First-principles data

With MACE-MPA-0 (machine-learned potential), we obtain for orthorhombic TiV5Pd3 [No. 42] (remark: doubtful: it relaxed to a cell whose proportions differ from the given one's by over 8%) a bulk modulus K of 146 GPa.
Calculations on monoclinic ZrTaSn2Se8 [No. 10] with r2SCAN+D3(BJ)+SOC yield a near-Fermi-level density of states (DOS, window half-width ≈ 0.4 eV) of 0.225 states/eV per atom.
With HSE06 hybrid DFT, we obtain for Eu substituting for Sr in Sr2Ir3Rh [R-3m] (1 in 8) a near-Fermi-level density of states (DOS, window half-width ≈ 0.4 eV) of 0.514 states/eV per atom, a spin polarization P close to the Fermi level of 11.07 %, a total spin moment per cell of 6.824 μ_B and a largest local magnetic moment (spin contribution) of 6.818 μ_B.
Calculations on a thin film exposing the (001) face of WCr2 (thickness ≈ 13 Å, V substituted for the outermost Cr) with DFT (PBEsol) yield a work function φ of 3.67 eV.
Calculations on neutral V_C (site 1 of 2) in tetragonal Si5C3 [No. 121] (cell size N_atoms = 40) with HSE06 hybrid DFT yield a calculated largest eigenvalue gap in the neighborhood of the Fermi level of 0.454 eV, a calculated ε(lowest unoccupied) − ε(highest occupied) of 0.000 eV, a total spin moment per cell of 2 μ_B and a largest local magnetic moment (spin contribution) of 0.116 μ_B.
With BEEF-vdW, we obtain for P substituting for N in Ti2AlN [P63/mmc] (1 in 8) (remark: doubtful: it includes the strain energy of another functional's geometry) an energy of substitution of 3.12 eV.
With HSE12, we obtain for monoclinic Co3Ni5 [No. 10] (remark: doubtful: the cells may be in different spin or electronic states, so their differences needn't come from the stated change) a near-Fermi-level density of states (DOS, window half-width ≈ 0.4 eV) of 0.217 states/eV per atom, a spin polarization P close to the Fermi level of -16.32 % and a largest local magnetic moment (spin contribution) of 2.235 μ_B.
Calculations on Pb_In in TlSe-type In0.5Ga0.5Te (1-in-8 replacement) with r2SCAN+SOC (remark: doubtful: it includes the strain energy of another functional's geometry) yield an energy of substitution of 0.32 eV.
With TM, we obtain for the tetragonal SrPtAs(100) surface [No. 109] (12.8 Å thick film) (remark: doubtful) a near-Fermi-level density of states (DOS, window half-width ≈ 0.2 eV) of 0.436 states/eV per atom.
With r2SCAN+D3(BJ), we obtain for the hexagonal Mg5Zn(11-20) surface [No. 187] (6.3 Å thick film) a work function φ of 3.35 eV.
Calculations on Au substituting for P in Mg2PN3 [Cmc21] (25% Au) with HSE06 hybrid DFT yield a lattice constant a of 9.713 Å, a unit cell dimension b of 5.727 Å, a unit-cell edge length c of 4.947 Å, a ⟨d_NN⟩ (dopant site, 4-fold coordination) of 2.019 Å and a lattice volume change on a per-atom basis of 7.164 %.
Calculations on the tetragonal CsNaPo(100) surface [No. 129] (5.4 Å thick film) with DFT (PBEsol) yield a conduction band minimum below the vacuum level of 1.53 eV.